{"formula": "MgHfN2 (10-14)", "sg": "R-3m, no. 166", "xc": "r²SCAN", "ionization potential [eV]": 4.2}
{"formula": "Ba2Ru3O10 (001)", "sg": "C2/m, no. 12", "xc": "r²SCAN", "ionization potential [eV]": 5.2}